| Crystal | Theory | Remark | Spacing [Å] |
|---|---|---|---|
| film of Bi (0001) on rock salt-type ZrN (001) | r²SCAN+rVV10 | the work of adhesion missed its lab check | 2.89 |
| Hf(0001) on LaScO3(010) (orthorhombic perovskite structure) | r²SCAN+rVV10 | - | 1.16 |